LuGa2AlS6 (R3) / HSE06@PBE / theoretical band-gap energy 2.12 eV
hexagonal WMoS4 (P-6m2, No. 187), 2 GPa / GFN1-xTB (tight binding) / volume 16.8 Å³/atom
cubic Al2Au (Fm-3m, No. 225), same cell size and shape as Al2Cu / DFT-PBEsol / density of states within about 0.2 eV of the Fermi energy 0.280 states/eV per atom / mean magnitude of the group velocity on the Fermi surface 11.00 10⁵ m/s / G_VRH 45.21 GPa / modulus of elasticity (Hill average) 126.5 GPa / C11 253.7 GPa / C12 187.7 GPa
rhombohedral FeCo2Au4 (R-3m, No. 166) / DFT-PBE / volume 15.5 Å³/atom